Computed values

DFT-PBEsol predicts that Mo5Ir4Rh (P4/mmm) has a heat of formation of -0.28 eV per atom.
DFT-PBEsol gives monoclinic ordered LiAlSe₀.₅Te₁.₅ (C2, monoclinic) a B_0 of 32 GPa.
DFT-HSE06 predicts that Bi_Pb in tetragonal Sr₄PbO₅ (I4, tetragonal) (1/4 substitution) has a computed widest band gap in the vicinity of the Fermi level of 2.406 eV and a computed energy separation between the highest filled and lowest empty states of 0.000 eV.
DFT-r2SCAN gives B_N in hexagonal Zr₅Ge₃N (P6₃/mcm, hexagonal) (1/4 substitution) a cell parameter a of 8.013 Å, a c of 5.704 Å, an average distance from the dopant site to its 6 nearest neighbors of 2.384 Å and a ΔV_atom/V_atom of 1.217 %.